Formula & Space group & Functional & Result \\
\hline
hexagonal ThRhP & P6₃/mmc & r2SCAN meta-GGA & field gradient Vzz (Th) -4.69 ×10²¹ V/m²; field gradient's asymmetry (Th) 0.00; quadrupole coupling size (Th) 353 MHz; highest NQR line (Th) 106 MHz; field gradient Vzz (Rh) 18.8 ×10²¹ V/m²; field gradient's asymmetry (Rh) 0.00 \\
hexagonal DyCuSi & P6₃/mmc & r2SCAN meta-GGA & field gradient Vzz (Cu) 7.48 ×10²¹ V/m²; field gradient's asymmetry (Cu) 0.00; quadrupole coupling size (Cu) 39.8 MHz; highest NQR line (Cu) 19.9 MHz; field gradient Vzz (Si) 0.31 ×10²¹ V/m²; field gradient's asymmetry (Si) 0.00 \\
Ca2PdCu & P21/m & r2SCAN meta-GGA & field gradient Vzz (Pd) 4.50 ×10²¹ V/m²; field gradient's asymmetry (Pd) 0.41; quadrupole coupling size (Pd) 71.8 MHz; highest NQR line (Pd) 20.9 MHz; field gradient Vzz (Cu) 3.76 ×10²¹ V/m²; field gradient's asymmetry (Cu) 0.84 \\
orthorhombic TaMo₃Se₂S₆ & Pmm2 & r2SCAN+rVV10 & field gradient Vzz (Ta) -16.4 ×10²¹ V/m²; field gradient's asymmetry (Ta) 0.20; quadrupole coupling size (Ta) 1260 MHz; highest NQR line (Ta) 269 MHz; field gradient Vzz (Se) -9.40 ×10²¹ V/m²; field gradient's asymmetry (Se) 0.02 \\